DFT results

Mg3 Rh2 Sb4 (No. 164) was studied in r²SCAN+rVV10, where its formation enthalpy equals -0.3 eV per atom.
Within r2SCAN, Al1 Cu1 Sn2 (No. 4) is found to have a formation enthalpy of -0.1 eV per atom.